Hf3PtS3Se5 (P3m1), +1% biaxial strain in the (0001) plane
functional: HISS+SOC
computed smallest direct gap: 1.864 eV